Formula	Space group	experiment	Method	Formation energy [eV per atom]
Ge2Si3C3Sn2	P3m1	-	PBE	0.5
10H-ZnS	P63mc	ZnS (phase not stated): formation enthalpy = -206 kJ/mol (298 K)	r2SCAN	-1.0
CaTaPd4P4	C2/m	-	r2SCAN	-0.6
GaAlB2As4	Pmm2	-	rVV10	0.4